Calculated properties

Formula  Symmetry  System  Method  Remark  Result
Ni7W  P-6m2  +1.5% uniaxial deformation along [1-100]  DFT-r2SCAN  -  density of states within about 0.2 eV of the Fermi level 0.918 states/eV per atom; energy relative to the unstrained cell 1.970 meV/atom; uniaxial stress, positive in tension 3.948 GPa
ZnPdRuBa2  Imm2  -  DFT-PBEsol  -  volume 24.0 Å³/atom
H6VO3F3  R3m  3 GPa  DFT-PBEsol  -  largest spin moment on one atom 1.841 μB
Na2RbCsSeS  Pm  -  DFT-HSE06  -  computed band gap 3.07 eV
LaBaNS  Pca21  -  DFT-r2SCAN  -  mean electron mass 0.89 m_e
Ca2ScBiO6  R-3  -  TPSS  doubtful  mean electron mass 0.55 m_e
AgScSe2  P-3m1  +2.25% isotropic strain within the (10-10) plane  DFT-HSE06  -  volume 22.5 Å³/atom
La2PbI2  R-3m  -  vdW-DF3-opt1  doubtful: the gap is so narrow that the bands may be inverted  hole mass (harmonic mean over directions) 0.599 m_e
InCdLi2  F-43m  -  DFT-PBEsol  -  lowest optical phonon at the zone centre (negative if imaginary) 124.2 cm⁻¹
Ga2Ru8TaZr5  P2/m  +1.6% isotropic strain within the (100) plane  DFT-r2SCAN  -  density of states within about 0.4 eV of the Fermi level 0.291 states/eV per atom; energy relative to the unstrained cell 8.319 meV/atom; mean in-plane stress, positive in tension 5.050 GPa
Pb4Sn5Si3  P3m1  -  DFT-r2SCAN  -  volume 33.0 Å³/atom
Zn4Ru2Y3  C2/m  -  DFT-r2SCAN  -  energy of formation -0.35 eV/atom
Sc5SbTe4  Immm  -  DFT-r2SCAN  -  density 5.582 g/cm³; mean distance to the nearest neighbour 2.925 Å; lattice constant a 4.159 Å; lattice constant b 5.886 Å; lattice constant c 20.83 Å; mean distance from the Sb site to its 6 nearest neighbours 2.903 Å
TaTiO4  P2/c  -  SevenNet-0 (machine-learned potential)  -  energy relative to the P21/c order -6.060 meV/atom
PAt3  R-3  +1.5% biaxial strain in the (0001) plane  PET-MAD-S 1.6+D3(BJ) (machine-learned potential)  doubtful: it relaxed to a cell whose proportions differ from the given one's by over 8%  energy relative to the unstrained cell 1.296 meV/atom; mean in-plane stress, positive in tension 0.298 GPa
MnP-type VS  -  -0.8% isotropic strain within the (010) plane  PBEsol+DMFT  -  largest lasting moment of a d shell in the paramagnet 0.443 μB; largest instantaneous moment of a d shell 1.900 μB; mass enhancement of the quasiparticles 1.532